Simulation summary

Al(hfac)(CH3)2 adsorbed on Al/Cu-terminated θ-CuAl2(101), hfac: hexafluoroacetylacetonate; r2SCAN+rVV10//rev-vdW-DF2 (remark: the same calculation in rev-vdW-DF2 missed its lab check on binding energies; some starts fell apart, so it may be short-lived); harmonic ΔG_ads at 200 °C, 10 Pa -0.45 eV; harmonic ΔG_ads at 300 °C, 10 Pa -0.12 eV; harmonic ΔG_ads at 400 °C, 10 Pa 0.21 eV